Calculated properties

We ran DFT (PBEsol) on V3C2Si (P63/mmc, No. 194) (remark: without LO-TO splitting) and found that its top zone-centre optical mode is 711 1/cm.
When SrIr2In2 intermetallic (I4/mmm, No. 139) is calculated with BEEF-vdW (remark: without LO-TO splitting), the top zone-centre optical mode is 190 1/cm.
When NaPtPS2O2 (Ima2) is calculated with EV93 (remark: doubtful), the CBM effective mass is 1.81 m₀.
When scandium telluride (Sc2Te3) (P21/m, No. 11) is calculated with r2SCAN meta-GGA, the ΔHf is -1.44 eV atom⁻¹.
We ran DFT (PBEsol) on Ge2Sn4SiC (Amm2, No. 38) (+1.6% strain along [100], no Poisson relaxation) and found that its mean density of states in a window of roughly ±0.2 eV centred on EF is 0.230 states/eV per atom, its E_strained − E_unstrained is 1.791 meV per atom and its uniaxial normal stress (compression negative) is 1.442 GPa.
When SrCu2Se2 (I4/mmm) is calculated with PBEsol0, the computed min. direct gap is 2.247 eV.
When CuAlSeS (Cc, No. 9) is calculated with DFT (PBEsol), the CBM effective mass is 0.16 m₀.
When sodium gallium telluride (NaGaTe2) (P-4m2, No. 115) is calculated with PBEsol+D3(BJ), the cell volume per atom is 32.2 Å³/atom.
We ran r2SCAN meta-GGA on Ti3Au intermetallic (P4/mmm, No. 123) (-1% (001) biaxial strain) and found that its ε⊥ (normal to the (001) plane) is 1.553 %.
When CdAsP (C2, No. 5) is calculated with DFT (PBEsol), the bulk modulus is 48 GPa.
When CdPb3S3Se (R3m, No. 160) is calculated with r2SCAN meta-GGA, the ΔHf is -0.68 eV atom⁻¹.
We ran GFN1-xTB (tight binding) on rock-salt PbSe (-3.6% strain along [111], no Poisson relaxation) and found that its E_strained − E_unstrained is 13.06 meV per atom and its uniaxial normal stress (compression negative) is -4.529 GPa.
When AgAlSTe (I212121, No. 24) is calculated with TASK, the computed VBM–CBM gap is 2.28 eV.
When MgO (P42/mnm) is calculated with DFT (PBEsol), the lowest ω_opt(Γ) (< 0 if imaginary) is 103.2 1/cm.
We ran DFT (PBEsol) on Sr2AlO3H (I4mm, No. 107) and found that its computed min. direct gap is 4.406 eV.
When antiperovskite Co3CuN is calculated with optB86b-vdW, the cell volume per atom is 10.2 Å³/atom.
When zinc-blende BeSe (shear strain of +4.5% between the [001] and [110] directions) is calculated with r2SCAN+rVV10, the computed VBM–CBM gap is 2.84 eV. Experiment gives unstrained BeSe (F-43m) a band gap of 4.0 eV.
When BaSrZn2SiAl (P3m1) is calculated with DFT (PBEsol), the elastic tensor component C44 is 26.41 GPa, the ρ0λ averaged over transport directions is 19.39 10⁻¹⁶ Ω m², the ρλ perpendicular to the c-axis is 13.80 10⁻¹⁶ Ω m², the Poisson's ratio (Hill) is 0.289, the polycrystalline P-wave velocity is 4.066 km/s and the vt (polycrystal) is 2.214 km/s.
We ran rVV10 on In2TeSe (P-6m2) and found that its bulk modulus is 26 GPa.
When BaIrRhO6 (P312) is calculated with DFT-LDA, the ΔHf is -1.67 eV atom⁻¹.
When AuGeBi (P3m1, No. 156) is calculated with r2SCAN meta-GGA, the bulk modulus is 30 GPa.
When WRu2Cu intermetallic (Fm-3m, No. 225) is calculated with revTPSS, the ΔHf is 0.10 eV atom⁻¹.
When RbTcF6 (Fm-3m) is calculated with AM05, the cell volume per atom is 26.0 Å³/atom.
We ran DFT (PBEsol) on TiSi3C4 (R3m, No. 160) and found that its ΔHf is -0.17 eV atom⁻¹.
When Na2Bi2O2SSe (P4mm, No. 99) (-1.5% uniaxial deformation along [001]) is calculated with DFT-LDA, the computed VBM–CBM gap is 0.85 eV.
When calcium gallium oxide (Ca3GaO) (Pm-3m, No. 221) (-1.6% (001) biaxial strain) is calculated with HSE06 hybrid DFT (remark: doubtful: the k-mesh, or the interpolation on it, may be too coarse), the cell volume per atom is 21.6 Å³/atom.
When BaCaZnSn (F-43m) is calculated with PET-OMat-S (machine-learned potential), the Hill shear modulus is 15.32 GPa, the VRH Young's modulus is 38.97 GPa, the elastic tensor component C11 is 46.49 GPa, the elastic tensor component C12 is 19.47 GPa, the elastic tensor component C44 is 16.66 GPa and the Poisson's ratio (Hill) is 0.272.
We ran DFT (PBEsol) on W3Mn intermetallic (Fm-3m, No. 225) (remark: without LO-TO splitting) and found that its top zone-centre optical mode is 221 1/cm.
We ran r2SCAN-L on PtPd2Au intermetallic (P4/mmm, No. 123) and found that its cell volume per atom is 16.0 Å³/atom.
We ran DFT (PBEsol) on tantalum niobium germanide (TaNbGe) (I4mm, No. 107) and found that its ΔHf is -0.26 eV atom⁻¹.
When Pt2Fe7 (P-31m) is calculated with PET-OMat-S (machine-learned potential), the cell volume per atom is 13.0 Å³/atom.
We ran r2SCAN meta-GGA on BaCa4Mg intermetallic (P4/mmm, No. 123) and found that its cell volume per atom is 42.8 Å³/atom.